According to RPBE//r2SCAN+rVV10, the reaction SiH4(g) → SiH3* + H* (dissociative adsorption) at the two atoms of one dimer (bare Si and bare Si) on clean Si(001)-(2×1) with one Sb atom in the nearest equivalent top-layer site not bonded to the reaction site (2.36 nm² surface cell) (remark: not checked against measurements) has a ΔE_ads before reaction (negative if bound) of 0.05 eV and an E_rxn (product vs. separated reactants) of -1.74 eV.
At the r2SCAN on r2SCAN+rVV10 geometries level, a C atom (bonded to 3 H and N, and to Ru of the surface; one of 2 alike) of intact adsorbed Ta(NMe2)5 on bare Ru(0001) (coverage 0.99 per nm²) (remark: at best metastable, as a reacted form is lower) shows a Bader atomic charge q(C) in the electronic ground state of 0.29 e, a Bader charge of C with the core hole (hole charge included) of -0.79 e, a Bader electrons gained by the adsorbate upon core-hole creation (overestimates the charge transfer) of 0.62 and a highest minus lowest initial-state C 1s core-level shift (CLS) among like atoms of 0.20 eV.